Calculated properties

According to ωB97M-V/C-PCM//B3LYP-D4, the reaction H3PO4 + SiH(OH)(GeH3)2 → H2O + P(O)(OH)2(OSiH(GeH3)2) in water (1 molar in pure water, molecules treated as undissociated, explicit solvent omitted) (remark: checked against only a few measurements) has a Δ_rG(25 °C) of 12.2 kJ mol⁻¹. At the r²SCAN-D4/SMD//B3LYP-D4 level, the aqueous-phase reaction between S(O)2(OH)(OOH) and Ge(OH)3(SiH3) forming H2SO4 and Ge(OH)3(OSiH3) (1 molar in pure water, molecules treated as undissociated, explicit solvent omitted) (remark: checked against only a few measurements) shows a Δ_rG(25 °C) of -451.5 kJ mol⁻¹. According to ωB97M-V/SMD//B3LYP-D4, the aqueous-phase reaction between HCl and Hf(OH)(OSiH3)3 forming SiH3(OH) and HfCl(OH)(OSiH3)2 (1 molar in pure water, molecules treated as undissociated, explicit solvent omitted) (remark: checked against only a few measurements) has a Δ_rG(25 °C) of -19.6 kJ mol⁻¹ and an E_el(products) − E_el(reactants) of -23.9 kJ mol⁻¹. According to LC-ωPBE-D3(BJ)/SMD//B3LYP-D4, the reaction producing Al(OH)2(NH2)(H2O) plus AlF2Cl(H2O) from Al(OH)2(NHAlF2(H2O))(H2O) and HCl in aqueous medium (1 molar in pure water, molecules treated as undissociated, explicit solvent omitted) (remark: checked against only a few measurements) has a Δ_rG(25 °C) of -57.3 kJ mol⁻¹.